{"formula": "GeCrTe3", "case": "two-dimensional crystal", "xc": "rSCAN", "electron affinity [eV]": 4.6}